Calculated properties

Q: What does rev-vdW-DF2 give for CO$_2$ on the (110) surface of molybdenum precovered with 10.7 CO species per nm² (1.12 nm² cell)?
A: The net Bader charge on the adsorbate is 0.00 e, the work function change on adsorption is 0.00 eV and the highest harmonic wavenumber of the adsorbate is 2343 cm-1.

Q: What does r2SCAN+rVV10 give for Pt(MeCp)Me3 adsorbed on hydroxylated α-Al2O3(0001), with 15.3 bridging OH per nm² (coverage 0.73 per nm², intact)?
A: The net Bader charge on the adsorbate is 0.00 e and the vacuum level shift on adsorption is 0.03 eV.

Q: What does rev-vdW-DF2 give for Ru(PhEt)(chd) adsorbed on Ru(0001) precovered with 0.6 PhEt per nm² (1.59 nm² cell, PhEt: ethylbenzene, chd: 1,3-cyclohexadiene)?
A: The net Bader charge on the adsorbate is -0.18 e, the work function change on adsorption is -0.78 eV and the highest harmonic wavenumber of the adsorbate is 3083 cm-1.

Task: estimate the rev-vdW-DF2 result for OH on the (111) surface of iridium precovered with 7.8 CH species per nm² (1.03 nm² cell).
Answer: net Bader charge on the adsorbate -0.44 e, work function change on adsorption 0.12 eV and highest harmonic wavenumber of the adsorbate 3623 cm-1

Task: estimate the r2SCAN+rVV10 result for ZrCl$_4$ adsorbate on the Ti-terminated face of bare TiN(111) (coverage 1.08 per nm², intact) (remark: partly dissociated, with a bond stretched by over 18%; may include a change of the slab's magnetic state; the slab's magnetism is unchecked; the slab's magnetism is probably much exaggerated; at best metastable, as a reacted form is lower in r2SCAN+rVV10).
Answer: net Bader charge on the adsorbate -2.59 e, work function change on adsorption -1.08 eV and magnitude of the adsorbate's Hirshfeld spin moment 0.65 μB

Task: estimate the rev-vdW-DF2 result for MoO$_2$(NH$_3$)Br$_2$* on the Mo/N-terminated β-Mo$_2$N(001) surface.
Answer: net Bader charge on the adsorbate -1.36 e, work function change on adsorption (one adsorbate per 1.08 nm²) -0.61 eV and highest harmonic wavenumber of the adsorbate 3482 cm-1

Task: estimate the rev-vdW-DF2 result for F atom adsorbed on Rh(111) at an O precoverage of 11.9 nm⁻² (1.01 nm² cell).
Answer: net Bader charge on the adsorbate -0.53 e, work function change on adsorption 0.27 eV and highest harmonic wavenumber of the adsorbate 498 cm-1

Q: What does r2SCAN+rVV10 give for H$_2$O adsorption on fluorinated monoclinic HfO$_2$(001), bridging F coverage 7.6 nm⁻² (coverage 0.95 per nm², intact) (remark: one of several forms of this termination; the surface is metastable, as it has a lower form)?
A: The net Bader charge on the adsorbate is 0.05 e and the vacuum level shift on adsorption is -0.46 eV.

Q: What does r2SCAN+rVV10 give for AlHMe2 adsorbed on bare C54-TiSi2(001) (coverage 0.64 per nm², intact) (remark: the thin slab distorts; the surface is metastable, as it has a lower form; at best metastable, as a reacted form is lower in r2SCAN+rVV10)?
A: The net Bader charge on the adsorbate is 0.11 e and the work function change on adsorption is 0.16 eV.

Task: estimate the r2SCAN+rVV10 result for atomic Cl adsorbed on bare β-Si$_3$N$_4$(10-10) (coverage 0.76 per nm²).
Answer: net Bader charge on the adsorbate -0.78 e, vacuum level shift on adsorption -0.16 eV and magnitude of the adsorbate's Hirshfeld spin moment 0.00 μB

Task: estimate the r2SCAN+rVV10 result for SbBr$_3$/α-cristobalite SiO$_2$(101), single-silanol density 4.9 nm⁻² (coverage 0.61 per nm², intact).
Answer: net Bader charge on the adsorbate 0.02 e and vacuum level shift on adsorption 0.29 eV

Task: estimate the rev-vdW-DF2 result for Al(CH3CH(CH3)O)I adsorbed on Al-terminated γ-TiAl(110).
Answer: net Bader charge on the adsorbate -0.74 e, work function change on adsorption (one adsorbate per 1.37 nm²) -0.16 eV and highest harmonic wavenumber of the adsorbate 3018 cm-1

Q: What does r2SCAN+rVV10 give for SiH3(NiPr2) adsorbed on 4H-SiC(0001), with one OH on each top Si atom (coverage 1.02 per nm², intact) (remark: an idealized termination)?
A: The net Bader charge on the adsorbate is 0.01 e and the vacuum level shift on adsorption is 0.43 eV.

Task: estimate the r2SCAN+rVV10 result for atomic chlorine adsorbed on the clean (110) facet of Cu (coverage 0.93 per nm²).
Answer: net Bader charge on the adsorbate -0.57 e, work function change on adsorption 0.31 eV and magnitude of the adsorbate's Hirshfeld spin moment 0.00 μB

Task: estimate the rev-vdW-DF2 result for CH$_3$CC on Si-terminated Mo$_3$Si(110).
Answer: net Bader charge on the adsorbate -1.73 e, work function change on adsorption (one adsorbate per 1.35 nm²) -0.14 eV and highest harmonic wavenumber of the adsorbate 3002 cm-1

Task: estimate the rev-vdW-DF2 result for Ta(NH)Br$_3$ adsorbed on (10-11)-oriented ε-TaN terminated by nitrogen atoms (remark: some starts fell apart, so it may be short-lived).
Answer: net Bader charge on the adsorbate -0.79 e, work function change on adsorption (one adsorbate per 1.12 nm²) 0.47 eV and highest harmonic wavenumber of the adsorbate 3221 cm-1

Q: What does r2SCAN+rVV10 give for Pt(MeCp)Me3 adsorbed on AlN(0001), with NH2 on three in four of the top Al atoms and NH3 on the rest (coverage 1.00 per nm², intact) (remark: the slab has an unscreened polarization field)?
A: The net Bader charge on the adsorbate is -0.01 e and the vacuum level shift on adsorption is -0.07 eV.

Task: estimate the rev-vdW-DF2 result for SiH2Cl adsorbed on Si-terminated NbSi2(10-12) precovered with 5.2 I per nm² (1.53 nm² cell).
Answer: net Bader charge on the adsorbate -0.08 e, work function change on adsorption 0.17 eV and highest harmonic wavenumber of the adsorbate 2151 cm-1

Q: What does rev-vdW-DF2 give for Ru(OH) adsorbed on CsCl-type RuSi(110) with Ru/Si termination?
A: The net Bader charge on the adsorbate is -0.72 e, the work function change on adsorption (one adsorbate per 0.97 nm²) is 0.04 eV and the highest harmonic wavenumber of the adsorbate is 3630 cm-1.

Task: estimate the rev-vdW-DF2 result for HCO adsorbed on RhAl(110) exposing both Al and Rh atoms.
Answer: net Bader charge on the adsorbate -0.60 e, work function change on adsorption (one adsorbate per 1.01 nm²) -0.14 eV and highest harmonic wavenumber of the adsorbate 2878 cm-1

Task: estimate the r2SCAN+rVV10 result for AsH$_3$ adsorbate on the clean (0001) surface of cobalt (coverage 1.19 per nm², intact) (remark: at best metastable, as a reacted form is lower in r2SCAN+rVV10).
Answer: net Bader charge on the adsorbate 0.11 e, work function change on adsorption -0.78 eV and magnitude of the adsorbate's Hirshfeld spin moment 0.07 μB

Q: What does r2SCAN+rVV10 give for hexafluoroacetylacetone (enol) adsorbed on Si(100)-(2×1), with one H on each dimer atom (coverage 0.85 per nm², intact) (remark: at best metastable, as a reacted form is lower in r2SCAN+rVV10)?
A: The net Bader charge on the adsorbate is -0.04 e and the vacuum level shift on adsorption is -0.04 eV.

Task: estimate the r2SCAN+rVV10 result for InCl$_3$ on the pristine bixbyite In$_2$O$_3$ (111) surface (coverage 0.56 per nm², intact).
Answer: net Bader charge on the adsorbate -0.11 e and vacuum level shift on adsorption 0.57 eV

Task: estimate the rev-vdW-DF2 result for SiCl$_2$SiCl$_3$* on Si-terminated PtSi(011) (setting with b < a < c).
Answer: net Bader charge on the adsorbate -0.15 e, work function change on adsorption (one adsorbate per 1.58 nm²) 0.17 eV and highest harmonic wavenumber of the adsorbate 570 cm-1

Q: What does rev-vdW-DF2 give for Ru(tmm) adsorbed on Al-terminated RuAl(100) precovered with 1.9 tmm per nm² (1.07 nm² cell, tmm: trimethylenemethane)?
A: The net Bader charge on the adsorbate is -1.54 e, the work function change on adsorption is 0.19 eV and the highest harmonic wavenumber of the adsorbate is 3119 cm-1.

Task: estimate the r2SCAN+rVV10 result for Pt(MeCp)Me3 adsorbed on hydroxylated monoclinic ZrO2(-111), with 4.5 bridging OH per nm² (coverage 0.75 per nm², intact).
Answer: net Bader charge on the adsorbate 0.02 e and vacuum level shift on adsorption 0.01 eV

Q: What does r2SCAN+rVV10 give for CoCp2 adsorbed on bare NiAl(110) (coverage 1.08 per nm², intact)?
A: The net Bader charge on the adsorbate is 0.40 e, the work function change on adsorption is -2.30 eV and the magnitude of the adsorbate's Hirshfeld spin moment is 0.42 μB.

Task: estimate the rev-vdW-DF2 result for Ir(acac)2 adsorbed on Al/Ir-terminated IrAl(110) (acac: acetylacetonate).
Answer: net Bader charge on the adsorbate -2.00 e, work function change on adsorption (one adsorbate per 1.79 nm²) -0.74 eV and highest harmonic wavenumber of the adsorbate 3052 cm-1

Task: estimate the rev-vdW-DF2 result for Mo(OH)(ads) on Si-terminated MoSi$_2$(112), tetragonal phase.
Answer: net Bader charge on the adsorbate 0.15 e, work function change on adsorption (one adsorbate per 1.24 nm²) -0.25 eV and highest harmonic wavenumber of the adsorbate 3718 cm-1

Q: What does rev-vdW-DF2 give for (CH$_3$)$_3$CNH on Al-terminated Al$_3$Ta(110)?
A: The net Bader charge on the adsorbate is -0.92 e, the work function change on adsorption (one adsorbate per 1.4 nm²) is -0.38 eV and the highest harmonic wavenumber of the adsorbate is 3252 cm-1.

Q: What does r2SCAN+rVV10 give for EtSH adsorbed on a free monolayer of MoS2 (coverage 0.72 per nm², intact)?
A: The net Bader charge on the adsorbate is 0.01 e and the vacuum level shift on adsorption is 0.04 eV.